First-principles data

[DFT (PBEsol)] Hf6N5 (C2/m), (110) surface, 13.7 Å film: work function φ = 3.62 eV
[hybrid DFT (HSE06)] ScInAl2N4 (P3m1, no. 156), neutral indium-on-scandium antisite (In_Sc) (site 2 of 2), relative to the pure elements, supercell of 48 atoms (remark: doubtful: it includes the strain energy of another functional's geometry): defect formation enthalpy ΔH_f = 3.76 eV
[DFT (PBEsol)] Mg3Y3Hg3TlIn2 (Imm2, no. 44): ρ = 8.262 g/cm3, nearest-neighbor distance averaged over all atoms = 3.083 angstrom, lattice parameter a = 5.069 angstrom, lattice constant b = 15.17 angstrom, lattice constant c = 7.187 angstrom, average distance between Tl and its 8 nearest neighbours = 3.102 angstrom
[DFT (r2SCAN)] BaNi2Al9 (P6/mmm, no. 191), substitutional zinc on the nickel site (Zn_Ni), on 1 of 4 sublattice sites: lattice parameter a = 7.998 angstrom, lattice constant c = 3.955 angstrom, mean dopant-site bond length (CN = 9) = 2.556 angstrom, change in cell volume per atom = 2.307 %
[r²SCAN+D3(BJ)-ATM] A15 V3Au, substitutional palladium on the gold site (Pd_Au), on 1 of 8 sublattice sites: near-Fermi-level density of states (DOS, window half-width ≈ 0.4 eV) = 1.064 states/eV per atom, spin polarisation of the electronic states near the Fermi level = 22.02 %, net spin magnetization integrated over the cell = 14.76 Bohr magnetons, maximum site-projected spin moment = 0.569 Bohr magnetons
[DFT (r2SCAN)] (100)-oriented CuMoO4-III surface, 9.3 Å thick layer (remark: not the ground state): electron affinity (EA) = 4.99 eV
[hybrid DFT (HSE06)] (10-10)-oriented W6Ag surface (R-3, no. 148), 10.3 Å thick layer: computed E_gap = 0.00 eV
[optPBE-vdW] (11-20)-oriented Ta2NbWC3 surface (R3m, no. 160), 7.7 Å thick layer: work function φ = 4.25 eV